Computed values

crystal & symmetry & system & method & remark & common logarithm of the equilibrium N-to-host atom ratio in solid solution at 800 °C \\
\hline
RuTi & Pm$\bar{3}$m, No. 221 & N$_{\mathrm{i}}$, NH$_3$/H$_2$ atmosphere at 1 bar per gas, in the absence of compound formation & PBEsol on rescaled r²SCAN geometries & not checked against measurements; beyond the dilute limit, so only a formal value & -0.8 \\